Simulation summary

formula	symmetry	case	functional	remark	result
spinel CdY2Se4	-	shear strain of +1.5% between the [110] and [001] directions	GLLB-SC	-	hole effective mass (harmonic mean over directions) 0.471 m_0
orthorhombic PbZrO3	Amm2	-3% isotropic strain within the (001) plane	DFT-PBE	-	hole effective mass (harmonic mean over directions) 0.592 m_0; E(ε) − E(0) 22.52 meV atom⁻¹; avg. in-plane stress (+ = tension) -7.982 GPa
rhombohedral ScGaZnO4	R3m	constrained to the InGaZnO4 lattice	DFT (r2SCAN)	-	hole effective mass (harmonic mean over directions) 1.366 m_0
monoclinic SnSi11	Cm	-	GFN1-xTB (tight binding)	-	hole effective mass (harmonic mean over directions) 0.256 m_0; G_VRH 42.75 GPa; aggregate Young's modulus Y (VRH) 109.4 GPa; polycrystalline Poisson's ratio ν (Hill average) 0.279; estimated Vickers hardness (empirical correlation) 6.456 GPa
Pb3Zr2SnO9	P4/mmm	at 4 GPa	MS2	doubtful	hole effective mass (harmonic mean over directions) 0.485 m_0
Bi4S3Te3	-	two-dimensional (2D) nanosheet, +1.6% in-plane biaxial strain	GLLB-SC	doubtful	hole effective mass (harmonic mean over directions) 0.305 m_0
rhombohedral ScAl3O6	R-3	-	DFT-PBEsol	-	hole effective mass (harmonic mean over directions) 1.276 m_0; E − E(R3 ordering) 14.93 meV atom⁻¹
Sr2ScNbO6	P4/mmm	-	DFT-PBE	doubtful	hole effective mass (harmonic mean over directions) 1.488 m_0
Sc2InAlN4	R3m	+0.5% biaxial strain in the (0001) plane	DFT-PBEsol	-	hole effective mass (harmonic mean over directions) 0.605 m_0; E(ε) − E(0) 0.743 meV atom⁻¹; avg. in-plane stress (+ = tension) 2.417 GPa
monoclinic CdZnSeTe	Pm	-	DFT-PBE	-	hole effective mass (harmonic mean over directions) 0.181 m_0
monoclinic Ge5Si11	Pm	-0.5% isotropic strain within the (001) plane	DFT-PBEsol	-	hole effective mass (harmonic mean over directions) 0.169 m_0; E(ε) − E(0) 0.659 meV atom⁻¹; avg. in-plane stress (+ = tension) -1.008 GPa
monoclinic HfZrO4	Pc	(001) in-plane biaxial strain of -1.5%, no out-of-plane cell relaxation	GLLB-SC	doubtful	hole effective mass (harmonic mean over directions) 1.486 m_0
orthorhombic BiOBr	Pnma	-	r2SCAN+D4	-	hole effective mass (harmonic mean over directions) 1.056 m_0
orthorhombic SbTaO4	Cmmm	-	DFT (r2SCAN)	doubtful	hole effective mass (harmonic mean over directions) 1.210 m_0
hexagonal Zr3Si3N8	P-6	constrained to the Ge3Si3N8 lattice	optB88-vdW	doubtful	hole effective mass (harmonic mean over directions) 0.795 m_0
trigonal Al3AsSb2	P3m1	-	BLYP+D3	-	hole effective mass (harmonic mean over directions) 0.223 m_0
monoclinic Mg2CdO3	C2/m	-1.5% isotropic strain within the (100) plane	DFT (LDA)	-	hole effective mass (harmonic mean over directions) 1.326 m_0; E(ε) − E(0) 5.091 meV atom⁻¹; avg. in-plane stress (+ = tension) -5.376 GPa
orthorhombic Al3GaSb2As2	Pmm2	-	DFT-PBEsol	-	hole effective mass (harmonic mean over directions) 0.140 m_0; G_VRH 33.75 GPa; aggregate Young's modulus Y (VRH) 85.50 GPa; polycrystalline Poisson's ratio ν (Hill average) 0.267; estimated Vickers hardness (empirical correlation) 5.097 GPa
rhombohedral GaBP2	R3m	+1.6% isotropic strain within the (0001) plane	DFT-PBE	-	hole effective mass (harmonic mean over directions) 0.249 m_0; E(ε) − E(0) 5.675 meV atom⁻¹; avg. in-plane stress (+ = tension) 3.467 GPa
monoclinic Sb4S3Se3	P2_1/m	-0.5% isotropic strain within the (001) plane	PBE+D3(BJ)	-	hole effective mass (harmonic mean over directions) 0.492 m_0; E(ε) − E(0) 0.355 meV atom⁻¹; avg. in-plane stress (+ = tension) -0.436 GPa
cubic Ag2SiF6	Fm-3m	-	PBEsol+D3	doubtful	hole effective mass (harmonic mean over directions) 3.284 m_0
trigonal GeSi3	P3m1	(0001) in-plane biaxial strain of +3%, no out-of-plane cell relaxation	DFT (LDA)	doubtful: the gap is so narrow that the bands may be inverted	hole effective mass (harmonic mean over directions) 0.167 m_0
monoclinic Ga2B3N3P2	Cm	-	DFT-PBEsol	-	hole effective mass (harmonic mean over directions) 0.363 m_0
monoclinic SnSi2Ge3	Cc	(001) in-plane biaxial strain of +1.5%, no out-of-plane cell relaxation	DFT (r2SCAN)	-	hole effective mass (harmonic mean over directions) 0.102 m_0; E(ε) − E(0) 5.730 meV atom⁻¹; avg. in-plane stress (+ = tension) 2.673 GPa
rhombohedral Y2ScGaN4	R3m	-	DFT-PBE	-	hole effective mass (harmonic mean over directions) 0.603 m_0
trigonal YLuO3	P-3m1	constrained to the LaLuO3 lattice	DFT-PBE	doubtful	hole effective mass (harmonic mean over directions) 1.152 m_0
trigonal Y3Sc2GaN6	P3m1	(11-20) in-plane biaxial strain of +1.6%, no out-of-plane cell relaxation	DFT-PBEsol	doubtful: the gap is so narrow that the bands may be inverted	hole effective mass (harmonic mean over directions) 0.599 m_0
monoclinic In5AlP6	Cm	uniaxially strained by -1.5% along [001]	RPBE	-	hole effective mass (harmonic mean over directions) 0.203 m_0
monoclinic CrI2	P2_1	(010) in-plane biaxial strain of +4.5%, no out-of-plane cell relaxation	PBE+D3(BJ)	doubtful	hole effective mass (harmonic mean over directions) 2.175 m_0
orthorhombic Sr2OCl2	Cmmm	-	DFT (r2SCAN)	doubtful	hole effective mass (harmonic mean over directions) 2.257 m_0
LaLuAl2O6	R3	+1% biaxial strain in the (0001) plane, other dimensions held	optB88-vdW	doubtful	hole effective mass (harmonic mean over directions) 1.006 m_0
tetragonal La3YO4Cl4	I4mm	-	DFT-PBE	doubtful	hole effective mass (harmonic mean over directions) 1.050 m_0